{"formula": "Mg6SnAl", "sg": "P4/mmm, No. 123", "xc": "r2SCAN+SOC", "remark": "doubtful: the k-mesh, or the interpolation on it, may be too coarse", "electronic DOS in a window of about ±0.2 eV centered on the Fermi energy [states/eV per atom]": 0.395}
{"formula": "ordered Ta0.5Nb0.5Co3", "sg": "Fm-3m, No. 225", "case": "+3% (110) biaxial strain", "xc": "AM05", "electronic DOS in a window of about ±0.2 eV centered on the Fermi energy [states/eV per atom]": 1.146}
{"formula": "BaGe2Si2", "sg": "P-3m1, No. 164", "xc": "HISS+SOC", "electronic DOS in a window of about ±0.2 eV centered on the Fermi energy [states/eV per atom]": 0.235}
{"formula": "Al2Ir", "sg": "C2/m, No. 12", "xc": "LDA", "electronic DOS in a window of about ±0.2 eV centered on the Fermi energy [states/eV per atom]": 0.380}
{"formula": "Ru2Co2PtNi", "sg": "P4/mmm", "xc": "HLE17", "remark": "doubtful", "electronic DOS in a window of about ±0.2 eV centered on the Fermi energy [states/eV per atom]": 0.940, "spin polarisation near the Fermi level [%]": 3.46, "highest spin moment of any atom [μ_B]": 1.919}
{"formula": "SrMgAu2Si2", "sg": "P-3m1", "xc": "LDA", "electronic DOS in a window of about ±0.2 eV centered on the Fermi energy [states/eV per atom]": 0.350}
{"formula": "Ca2Pd", "sg": "I4/mmm, No. 139", "xc": "SCAN", "remark": "doubtful", "electronic DOS in a window of about ±0.2 eV centered on the Fermi energy [states/eV per atom]": 0.556}
{"formula": "V2Ir3In", "sg": "P4/mmm, No. 123", "xc": "HSE06", "electronic DOS in a window of about ±0.2 eV centered on the Fermi energy [states/eV per atom]": 0.780}
{"formula": "Au3Cu", "sg": "P4/mmm, No. 123", "xc": "r²SCAN", "electronic DOS in a window of about ±0.2 eV centered on the Fermi energy [states/eV per atom]": 0.258}
{"formula": "CaB2C2", "sg": "Pnnm, No. 58", "xc": "PBEsol", "electronic DOS in a window of about ±0.2 eV centered on the Fermi energy [states/eV per atom]": 0.077}
{"formula": "MoSiN2", "sg": "P3m1, No. 156", "case": "at the lattice parameters of MoAlN2", "xc": "HSE06", "electronic DOS in a window of about ±0.2 eV centered on the Fermi energy [states/eV per atom]": 0.131}
{"formula": "Ni6BiSb", "sg": "Cmmm", "xc": "N12-SX", "electronic DOS in a window of about ±0.2 eV centered on the Fermi energy [states/eV per atom]": 0.443}
{"formula": "TaMoW8", "sg": "P-1, No. 2", "xc": "BEEF-vdW", "electronic DOS in a window of about ±0.2 eV centered on the Fermi energy [states/eV per atom]": 0.402}
{"formula": "Ga4NP2Bi", "sg": "Pmm2", "xc": "rev-vdW-DF2", "electronic DOS in a window of about ±0.2 eV centered on the Fermi energy [states/eV per atom]": 0.240}
{"formula": "ordered Ti0.5Zr1.5Ga", "sg": "Fmm2, No. 42", "case": "at the lattice parameters of HfZr3Ga2", "xc": "PBEsol", "electronic DOS in a window of about ±0.2 eV centered on the Fermi energy [states/eV per atom]": 1.081, "direction-averaged ω_p [eV]": 3.487, "bulk resistivity × MFP, directional mean [10⁻¹⁶ Ω m²]": 13.28}
{"formula": "Li3Ga", "sg": "Fm-3m, No. 225", "case": "-3.6% (110) biaxial strain", "xc": "HSE06", "electronic DOS in a window of about ±0.2 eV centered on the Fermi energy [states/eV per atom]": 0.325, "mean magnitude of the group velocity on the Fermi surface [10⁵ m/s]": 9.682, "strain-induced change in total energy [meV per atom]": 9.121, "mean in-plane stress (negative in compression) [GPa]": -2.992}